Simulation summary

[r²SCAN (Freysoldt)] vacant triply coordinated oxygen site next to a single Sr atom in HfO₂ with Δμ(O) set to −4 eV (remark: Fermi level 2 eV below the conduction edge): formation energy = 2.82 eV